Calculated properties

Q: What does PBE give for CuAl3 [P4/mmm]?
A: The atomic volume is 15 Å³ per atom.

Task: estimate the r2SCAN result for TiTaRuCo5 [Pmm2].
Answer: atomic volume 12 Å³ per atom